First-principles data

[r2SCAN+rVV10] GeMo2O7 (Cmmm): density = 5.04 g/cm³, energy above competing phases = 259 meV/atom, cohesive energy = 5.40 eV/atom, states at Fermi level = 0.25 per eV per atom
[r2SCAN] Li2Ru2B3 (I4/mmm): density = 4.65 g/cm³, cohesive energy = 4.81 eV/atom, states at Fermi level = 0.23 per eV per atom
[r2SCAN] Hf3MoN6 (P1): density = 9.62 g/cm³, energy above competing phases = 44 meV/atom, cohesive energy = 6.74 eV/atom
[r2SCAN] CaZnSn2 (R-3m): density = 5.22 g/cm³, energy above competing phases = 30 meV/atom, cohesive energy = 2.93 eV/atom, states at Fermi level = 0.17 per eV per atom
[r2SCAN] Co2Be (I4/mmm): density = 7.52 g/cm³, energy above competing phases = 7 meV/atom, cohesive energy = 4.53 eV/atom, states at Fermi level = 0.62 per eV per atom
[r2SCAN+rVV10] SiSO4 (P1): density = 2.76 g/cm³, energy above competing phases = 31 meV/atom, cohesive energy = 5.25 eV/atom
[r2SCAN] Sc8N5 (R-3m): density = 3.77 g/cm³, energy above competing phases = 28 meV/atom, cohesive energy = 5.99 eV/atom, states at Fermi level = 0.48 per eV per atom
[r2SCAN+rVV10] IrP2O5 (Cm): density = 5.49 g/cm³, energy above competing phases = 96 meV/atom, cohesive energy = 5.41 eV/atom, states at Fermi level = 0.12 per eV per atom